We ran r²SCAN on orthorhombic Zn5PdCa6 (space group Cmmm, No. 65) and found that its width of the photon-energy range with hyperbolic dispersion is 0.00 eV and its mean interband ε″ (800–2500 nm) is 12.
When CsRbPdCl4 (space group Pmmm) is calculated with r2SCAN+rVV10, the splitting of the top two valence bands is 0.00 eV.
When cubic Ni21Lu2B6 (space group Fm-3m, No. 225) is calculated with r²SCAN, the mean Lu Bader volume is 12.3 Å³, the mean Ni Bader volume is 10.7 Å³ and the mean B Bader volume is 7.3 Å³.
We ran r²SCAN on orthorhombic CuMgCa2 (space group Cmcm, No. 63) and found that its minimum Mg–Cu interatomic distance is 2.68 angstrom and its minimum Ca–Cu interatomic distance is 3.05 angstrom.